r2SCAN predicts that intermetallic V7Sn (I4/mmm, no. 139) has a lowest zone-centre optic mode frequency (negative when imaginary) of 117.6 cm-1.
PBEsol gives Cs2KSbF6 (Fm-3m) a median of the optical transition energies of 10.82 eV.
r2SCAN predicts that GaAlN2 (P3m1) (P3m1 order with 12% unlike pairs) has a ΔEf of -1.2 eV per atom.
PET-OMat-S (machine-learned potential) predicts that intermetallic TiCo4Al3 (P4/mmm, no. 123) (+2.4% biaxial strain in (110), no Poisson relaxation) has an elastic strain energy of 16.18 meV atom⁻¹ and a mean in-plane stress (negative in compression) of 8.467 GPa.
HSE06 gives LiSc2OsO6 (lithium scandium osmium oxide) (P21/c, no. 14) (biaxially strained by +0.5% in the (001) plane) a net magnetic moment μ of 0.3 μB per atom.
vdW-DF-cx predicts that As2O3 (P-421c, no. 114) has an effective mass of electrons of 0.73 m0.
SG4 predicts that intermetallic Sc4Pt3Zn (P4/mmm, no. 123) (biaxially strained by -0.8% in the (001) plane) (remark: doubtful) has an elastic strain energy of 1.474 meV atom⁻¹.
WC predicts that TiV2C2 (Immm) has a V/N of 11 Å³ per atom.
HSE06 predicts that Sc5CuSe6S2 (R3m, no. 160) (biaxially strained by -1% in the (0001) plane) has an out-of-plane strain ε⊥ for the (0001) orientation of 0.879 %.
PBEsol gives intermetallic V4Pd4AgAu3 (C2, no. 5) (biaxially strained by -0.5% in the (001) plane) (remark: doubtful) a distance from V to its farthest first-shell neighbor of 2.796 Å and an out-of-plane strain ε⊥ for the (001) orientation of 0.494 %.
r2SCAN+D3(BJ) gives SrIn2O4 (strontium indium oxide) (R-3m, no. 166) a calculated density of 5.716 g/cm3, a ⟨dNN⟩ of 2.117 Å, a lattice parameter a of 3.741 Å, a c of 27.41 Å and a mean radius of the first coordination shell around the indium site of 1.977 Å.
vdW-DF-C09 predicts that CaPtGa6 (P4/mmm) (-0.5% biaxial strain in the (001) plane) has a near-Fermi-level density of states (DOS, window half-width ≈ 0.2 eV) of 0.284 states/eV per atom.